{"compound": "Hf2Mo3Zn", "space_group": "R-3m, no. 166", "method": "r²SCAN", "ω_log (r2SCAN) [meV]": 14.4, "r2SCAN London penetration depth λL in the clean limit [nm]": 49, "clean-limit coherence length (r2SCAN) [nm]": 39, "Fermi-surface variation of the superconducting energy gap Δ calculated with r2SCAN [%]": 46, "electron–phonon coupling constant times mean square phonon energy in r2SCAN [meV²]": 253}
{"compound": "CaGaSi", "space_group": "P-6m2, no. 187", "method": "r²SCAN", "ω_log (r2SCAN) [meV]": 10.0, "r2SCAN London penetration depth λL in the clean limit [nm]": 71, "clean-limit coherence length (r2SCAN) [nm]": 47, "Fermi-surface variation of the superconducting energy gap Δ calculated with r2SCAN [%]": 76, "electron–phonon coupling constant times mean square phonon energy in r2SCAN [meV²]": 232}
{"compound": "RaSr4", "space_group": "I4/m, no. 87", "method": "r²SCAN", "ω_log (r2SCAN) [meV]": 4.9, "electron–phonon coupling constant times mean square phonon energy in r2SCAN [meV²]": 9}
{"compound": "Pt5PbSi", "space_group": "P4/mmm, no. 123", "method": "r²SCAN", "ω_log (r2SCAN) [meV]": 9.5, "electron–phonon coupling constant times mean square phonon energy [meV²]": 32}
{"compound": "C15 CaPt2", "method": "r²SCAN", "ω_log (r2SCAN) [meV]": 11.2, "λL (clean limit) [nm]": 49, "clean-limit coherence length (r2SCAN) [nm]": 562, "electron–phonon coupling constant times mean square phonon energy in r2SCAN [meV²]": 78}
{"compound": "Nb4CoBe", "space_group": "P4/mcc, no. 124", "method": "r²SCAN", "ω_log (r2SCAN) [meV]": 16.3, "r2SCAN London penetration depth λL in the clean limit [nm]": 92, "ξ_clean [nm]": 12, "Fermi-surface variation of the superconducting energy gap Δ calculated with r2SCAN [%]": 29, "electron–phonon coupling constant times mean square phonon energy in r2SCAN [meV²]": 436}
{"compound": "PtZnGe", "space_group": "R-3m, no. 166", "method": "r²SCAN", "ω_log (r2SCAN) [meV]": 9.1, "r2SCAN London penetration depth λL in the clean limit [nm]": 40, "clean-limit coherence length (r2SCAN) [nm]": 1504, "electron–phonon coupling constant times mean square phonon energy in r2SCAN [meV²]": 90}
{"compound": "IrHg4", "space_group": "Im-3m", "method": "r²SCAN", "ω_log (r2SCAN) [meV]": 6.5, "r2SCAN London penetration depth λL in the clean limit [nm]": 64, "clean-limit coherence length (r2SCAN) [nm]": 810, "electron–phonon coupling constant times mean square phonon energy in r2SCAN [meV²]": 35}
{"compound": "LaTh2", "space_group": "P-3m1, no. 164", "method": "r²SCAN", "ω_log (r2SCAN) [meV]": 7.2, "r2SCAN London penetration depth λL in the clean limit [nm]": 51, "clean-limit coherence length (r2SCAN) [nm]": 35, "Fermi-surface variation of the superconducting energy gap Δ calculated with r2SCAN [%]": 38, "electron–phonon coupling constant times mean square phonon energy in r2SCAN [meV²]": 82}
{"compound": "Pt4PbSb7", "space_group": "R3", "method": "r²SCAN", "ω_log (r2SCAN) [meV]": 11.9, "electron–phonon coupling constant times mean square phonon energy [meV²]": 69}
{"compound": "Cu3Tl2Ga10", "space_group": "I4/mmm", "method": "r²SCAN", "ω_log (r2SCAN) [meV]": 8.4, "r2SCAN London penetration depth λL in the clean limit [nm]": 37, "clean-limit coherence length (r2SCAN) [nm]": 316, "Fermi-surface variation of the superconducting energy gap Δ calculated with r2SCAN [%]": 45, "electron–phonon coupling constant times mean square phonon energy in r2SCAN [meV²]": 110}
{"compound": "NaPb7S8", "space_group": "P4/mmm, no. 123", "method": "r²SCAN", "ω_log (r2SCAN) [meV]": 12.6, "r2SCAN London penetration depth λL in the clean limit [nm]": 111, "clean-limit coherence length (r2SCAN) [nm]": 145, "Fermi-surface variation of the superconducting energy gap Δ calculated with r2SCAN [%]": 59, "electron–phonon coupling constant times mean square phonon energy in r2SCAN [meV²]": 147}
{"compound": "MgTiRh2", "space_group": "Fm-3m, no. 225", "method": "r²SCAN", "ω_log (r2SCAN) [meV]": 19.0, "electron–phonon coupling constant times mean square phonon energy [meV²]": 34}
{"compound": "ZrAl2B4", "space_group": "Immm", "method": "r²SCAN", "ω_log (r2SCAN) [meV]": 36.5, "r2SCAN London penetration depth λL in the clean limit [nm]": 49, "clean-limit coherence length (r2SCAN) [nm]": 94, "Fermi-surface variation of the superconducting energy gap Δ calculated with r2SCAN [%]": 70, "electron–phonon coupling constant times mean square phonon energy in r2SCAN [meV²]": 1425}
{"compound": "CaC6", "space_group": "R-3m, no. 166", "method": "r²SCAN", "ω_log (r2SCAN) [meV]": 31.8, "r2SCAN London penetration depth λL in the clean limit [nm]": 44, "clean-limit coherence length (r2SCAN) [nm]": 47, "Fermi-surface variation of the superconducting energy gap Δ calculated with r2SCAN [%]": 62, "electron–phonon coupling constant times mean square phonon energy in r2SCAN [meV²]": 4554}
{"compound": "LiAl7", "space_group": "Fm-3m, no. 225", "method": "r²SCAN", "ω_log (r2SCAN) [meV]": 27.0, "r2SCAN London penetration depth λL in the clean limit [nm]": 26, "clean-limit coherence length (r2SCAN) [nm]": 1918, "electron–phonon coupling constant times mean square phonon energy in r2SCAN [meV²]": 379}
{"compound": "Li3In", "space_group": "Fm-3m, no. 225", "method": "r²SCAN", "ω_log (r2SCAN) [meV]": 12.0, "r2SCAN London penetration depth λL in the clean limit [nm]": 36, "clean-limit coherence length (r2SCAN) [nm]": 630, "Fermi-surface variation of the superconducting energy gap Δ calculated with r2SCAN [%]": 25, "electron–phonon coupling constant times mean square phonon energy in r2SCAN [meV²]": 258, "thermodynamic critical magnetic field at 0 K [mT]": 11}
{"compound": "YAlSi2", "space_group": "P-3m1", "method": "r²SCAN", "ω_log (r2SCAN) [meV]": 20.5, "r2SCAN London penetration depth λL in the clean limit [nm]": 56, "clean-limit coherence length (r2SCAN) [nm]": 2706, "electron–phonon coupling constant times mean square phonon energy in r2SCAN [meV²]": 299}
{"compound": "AgCdAl8", "space_group": "P3m1", "method": "r²SCAN", "ω_log (r2SCAN) [meV]": 21.3, "r2SCAN London penetration depth λL in the clean limit [nm]": 30, "clean-limit coherence length (r2SCAN) [nm]": 2067, "electron–phonon coupling constant times mean square phonon energy in r2SCAN [meV²]": 307}
{"compound": "ThPtSi3", "space_group": "I4mm, no. 107", "method": "r²SCAN", "ω_log (r2SCAN) [meV]": 15.8, "r2SCAN London penetration depth λL in the clean limit [nm]": 54, "clean-limit coherence length (r2SCAN) [nm]": 339, "Fermi-surface variation of the superconducting energy gap Δ calculated with r2SCAN [%]": 61, "electron–phonon coupling constant times mean square phonon energy in r2SCAN [meV²]": 295}
{"compound": "Y5GaAl2Si7", "space_group": "P-6m2", "method": "r²SCAN", "ω_log (r2SCAN) [meV]": 16.7, "r2SCAN London penetration depth λL in the clean limit [nm]": 61, "clean-limit coherence length (r2SCAN) [nm]": 97, "Fermi-surface variation of the superconducting energy gap Δ calculated with r2SCAN [%]": 77, "electron–phonon coupling constant times mean square phonon energy in r2SCAN [meV²]": 417}
{"compound": "AgAu2", "space_group": "I4/mmm, no. 139", "method": "r²SCAN", "ω_log (r2SCAN) [meV]": 9.1, "electron–phonon coupling constant times mean square phonon energy [meV²]": 23}
{"compound": "NaCaPtH6", "space_group": "F-43m, no. 216", "method": "r²SCAN", "ω_log (r2SCAN) [meV]": 67.4, "r2SCAN London penetration depth λL in the clean limit [nm]": 70, "clean-limit coherence length (r2SCAN) [nm]": 430, "Fermi-surface variation of the superconducting energy gap Δ calculated with r2SCAN [%]": 14, "electron–phonon coupling constant times mean square phonon energy in r2SCAN [meV²]": 6185}
{"compound": "La3Al", "space_group": "Pm-3m", "method": "r²SCAN", "ω_log (r2SCAN) [meV]": 6.3, "r2SCAN London penetration depth λL in the clean limit [nm]": 95, "clean-limit coherence length (r2SCAN) [nm]": 5, "Fermi-surface variation of the superconducting energy gap Δ calculated with r2SCAN [%]": 16, "electron–phonon coupling constant times mean square phonon energy in r2SCAN [meV²]": 184}